First-principles data

cubic iridium (Ir) (Fm3̄m), under uniaxial strain perpendicular to (110), in-plane lattice parameters fixed
functional: DFT-PBEsol
remark: not checked against measurements; in r2SCAN an instability sets in before the peak
uniaxial-strain ideal strength σ_ideal at the first Cauchy stress maximum: 48.0 GPa
engineering strain corresponding to the ideal tensile strength: 18 %

cubic titanium nitride (TiN) (Fm3̄m), under uniaxial strain perpendicular to (100), in-plane lattice parameters fixed
functional: DFT-PBEsol
remark: not checked against measurements; in r2SCAN an instability sets in before the peak
uniaxial-strain ideal strength σ_ideal at the first Cauchy stress maximum: 38.7 GPa
engineering strain corresponding to the ideal tensile strength: 15 %

hexagonal silicon carbide (SiC) (P6₃mc), 4H, loaded perpendicular to the (0001) planes, transverse cell dimensions clamped
functional: DFT (r2SCAN)
remark: not checked against measurements
uniaxial-strain ideal strength σ_ideal at the first Cauchy stress maximum: 47.9 GPa
engineering strain corresponding to the ideal tensile strength: 15 %
ideal strength σ_max normalised to the longitudinal elastic modulus: 0.083

C (Fd-3m), in uniaxial strain normal to (100), lateral lattice held
functional: DFT (r2SCAN)
remark: not checked against measurements; in r2SCAN an instability sets in before the peak
uniaxial-strain ideal strength σ_ideal at the first Cauchy stress maximum: 235.1 GPa
engineering strain corresponding to the ideal tensile strength: 39 %
ideal strength σ_max normalised to the longitudinal elastic modulus: 0.211